Calculated properties

## transition state for F diffusion into Al/Co-terminated CoAl(110), F overlayer of areal density 4.4 nm⁻² (3 atoms per cell), most weakly held atom between its optimal sites on the surface and no more than 2.15 Å beneath it, remainder left adsorbed
rev-vdW-DF2 results
vertical offset of F above the highest atoms of the clean substrate: -1.05 Å
shortest d(F–Al): 1.84 Å
shortest d(F–Co): 2.09 Å
distance d_F–F to the nearest neighbouring F of the overlayer: 4.86 Å
partial charge on F from Bader analysis: -0.98 e

## F on O's site in amorphous In-Zn oxide (In:Zn = 2:1), at an O site originally bonded to Zn at 1.98 Å, In at 2.12 Å, In at 2.12 Å, In at 2.59 Å
HISS results
remark: a learned potential made the glass; not checked against measurements; one site in one model
Fermi level, counted upwards from the conduction band minimum, at which the ion takes two electrons and parts into a neutral O vacancy and a distant ion (charge +1): 1.14 eV

## trivalent silicon center (three Si-Si back bonds) plus added oxygen near the (001) Si/HfO2 boundary, 0.7 Å from the bottom HfO2/Si(001) interface (interface 2), on the Si side
DFT-r2SCAN results
remark: one site in one model; the site was built around H, so may be tight; a lower structure may be missing; the passivant also bonds to other atoms; not checked against measurements
energy of passivation with O2 molecules as the source or sink of atoms (EF midway between the Si VBM and CBM, negative if exothermic): -4.80 eV
reaction energy of passivation by H2O with H2 released (negative if exothermic), EF at mid-gap of Si: -2.31 eV

## silicon dangling bond back-bonded to three oxygen atoms near the interface of SiO2 with Si0.75Ge0.25(110) coherently strained to Si, 4.3 Å into the amorphous SiO2 from interface 2, total charge 0, reaction: Si-H + H2O → Si-OH + H2
r²SCAN+rVV10 results
remark: one path at one site in one model; may include a change elsewhere in the stack; not checked against measurements
ΔE‡ (forward): 0.87 eV
barrier height for the reverse reaction: 2.10 eV
reaction energy, ΔE: -1.23 eV

## Cl-adsorbed Co(0001) (θ = 4.8 Cl/nm², initially adsorbate-free surface), 0.63 nm² supercell
r²SCAN+rVV10 results
remark: from a provisional projection
average back-bond ICOHP to Co before surface modification (bonds that stay intact, surface Co that receives 1 added Cl): -1.26 eV
mean ICOHP of the intact Co–Co back bonds after modification, for surface Co bonded to 1 added Cl: -1.19 eV

## Ge(111), with one H on each top Ge atom, ordered monolayer of the alkene C10H20 (Ge-H* + R-CH=CH2 → Ge-CH2CH2R*, R = octyl)
rev-vdW-DF2 results
remark: this kind of calculation missed its lab check
preferred areal density based on per-molecule energy (3.61 versus 4.81): 4.81 molecules/nm²

## ZrSi2 (Cmcm), dissolved Zn, rich limits set by the pure elements or spontaneous vacancies, ignoring other compounds
optB86b-vdW on r²SCAN geometries results
remark: not checked against measurements
Q_int (equilibrium, Zr-rich, from the most stable site): 4.53 eV
Q_int (equilibrium, Si-rich, from the most stable site): 3.53 eV

## gas-phase abstraction Pt(CH3)2(cod) + NH2 → Pt(CH2)(CH3)(cod) + NH3, cod: 1,5-cyclooctadiene
ωB97X-D3(BJ) results
ΔS_rxn at 298 K and 1 bar: 5.3 J/(mol K)
zero-point energy correction to the reaction enthalpy: 5.6 kJ/mol

## wet-chemical oxidation of the Si-H bond of SiF3-H by H2O2 with added NH3 in aqueous solution, 3 extra waters included explicitly, relative to the preassociated etchant at 1 M, multistep oxidation path
ωB97M-V/SMD//B3LYP-D4 results
remark: this method missed its lab check; the change with temperature is unreliable; probably too high, as this functional overestimates saddles with a long O-O bond
Δ‡G at 80 °C (greatest increase from the reactants or any preceding local minimum, counting those off the path): 88.3 kJ/mol
decadic logarithm of the Eyring–Polanyi rate per bond in s⁻¹ at 80 °C with the pre-formed etchant complex at 1 mol dm⁻³: -0.2

## galena (PbS) (Fm-3m), fluorine on the sulfur site (F_S)
DD-RSH-CAM + a hydrogenic model with r²SCAN's band mass results
remark: spin-orbit coupling matters here, and is left out; this method missed its lab check
(1+/0) level relative to the valence band maximum: 0.59 eV
(1+/0) level's depth below the conduction band minimum: 0.00 eV

## bixbyite In2O3, rhodium on the indium site (Rh_In), In site with O coordination number 6 and average bond distance 2.18 Å, supercell moment 2 μB for charge +2, 1 μB for charge +1
DD-r²SCAN + one-dimensional multiphonon theory with HSE06 coupling results
remark: the carrier changes its orbital on the way; other routes probably dominate; such values missed their lab check badly, and real capture can be far faster
direct MPE electron capture cross section at 300 K (initial charge +2): 5.1e-23 cm²

## the gas-phase dissociative ionization e⁻ + VH(NHMe)3 → VH(NHMe)2 + NHMe⁺ (rearranged) + 2 e⁻
PBE0-D3(BJ)//ωB97X-D3(BJ) results
remark: not checked against measurements
thermochemical threshold at 0 K: 9.11 eV